La3ZnO [#74], neutral Zn vacancy, supercell size: 30 atoms, reference: pure elements
functional: PBEsol
defect formation energy: 1.9 eV

Cs2NaAlF6 [#225], neutral Al vacancy, supercell size: 40 atoms, reference: pure elements
functional: r²SCAN
defect formation energy: 18.9 eV

ordered W0.25Mo0.75S1.5Se0.5 [#44], neutral antisite S on the Se sublattice, supercell size: 24 atoms, reference: pure elements
functional: r2SCAN+rVV10
defect formation energy: -0.6 eV

PtSTe [#12], neutral antisite Pt on the S sublattice, supercell size: 36 atoms, reference: pure elements
functional: r2SCAN+D3(BJ)-ATM
remark: doubtful: it includes the strain energy of another functional's geometry
defect formation energy: 0.6 eV

TiFe4Au [#216], neutral Ti vacancy, supercell size: 24 atoms, reference: pure elements
functional: SevenNet-l3i5 (machine-learned potential)
defect formation energy: 2.7 eV

Sr2Pd4GeBi3 [#115], neutral antisite Pd on the Bi sublattice (4-fold site), supercell size: 30 atoms, reference: pure elements
functional: SCAN
remark: doubtful: it includes the strain energy of another functional's geometry
defect formation energy: 0.5 eV

Y5Ir2Sb [#69], neutral Sb vacancy, supercell size: 32 atoms, reference: pure elements
functional: PBEsol
defect formation energy: 3.2 eV

SnGe2STe2 [#156], neutral S vacancy, supercell size: 24 atoms, reference: pure elements
functional: PBEsol
defect formation energy: 2.1 eV

Ti2ZnAl [#123], neutral Al vacancy, supercell size: 32 atoms, reference: pure elements
functional: OFR2
remark: doubtful: it includes the strain energy of another functional's geometry
defect formation energy: 3.0 eV

Hf2MoFe3 [R-3m], neutral Fe-on-Hf antisite, 24-atom cell, from the pure elements
functional: HSE06
remark: not the ground state; doubtful: it includes the strain energy of another functional's geometry
defect formation energy: 0.9 eV

Mg14NbBi [P-6m2], neutral Mg vacancy (next to 1 Bi, 10 Mg and 1 Nb), 48-atom cell, from the pure elements
functional: HSE06
remark: doubtful: it includes the strain energy of another functional's geometry
defect formation energy: 0.9 eV

TiNb2WAl12 [#35], neutral Nb vacancy (site 2 of 2), supercell size: 48 atoms, reference: pure elements
functional: r²SCAN
defect formation energy: 2.7 eV

Mn6Ga5 [P63/mmc], neutral H interstitial, 44-atom cell, Ga-rich
functional: PBEsol
defect formation energy: 0.2 eV

Na2AcBiSe4 [#10], neutral antisite Bi on the Ac sublattice, supercell size: 32 atoms, reference: pure elements
functional: r2SCAN+SOC
remark: doubtful: it includes the strain energy of another functional's geometry
defect formation energy: 4.9 eV

Zr2Ta2MoC5 [#12], neutral C interstitial, supercell size: 30 atoms, reference: pure elements
functional: r2SCAN+SOC
remark: doubtful: it includes the strain energy of another functional's geometry
defect formation energy: 3.4 eV

Y2Ni4ZnAs3 [#115], neutral Ni vacancy (site 1 of 3), supercell size: 30 atoms, reference: pure elements
functional: HSE06
remark: doubtful: it includes the strain energy of another functional's geometry
defect formation energy: 0.8 eV